First-principles data

Task: estimate the PBEsol result for LaNaO6Sn2 in I-42m, #121 (+2% biaxial strain in the (110) plane, other dimensions held) (remark: doubtful).
Answer: total energy per atom referenced to zero strain 10.63 meV atom⁻¹

Task: estimate the Stillinger-Weber (force field) result for 4H-zinc(II) sulfide (+1.6% biaxial strain in the (0001) plane, other dimensions held).
Answer: total energy per atom referenced to zero strain 4.894 meV atom⁻¹ and direction-averaged in-plane stress σip (positive for tension) 2.392 GPa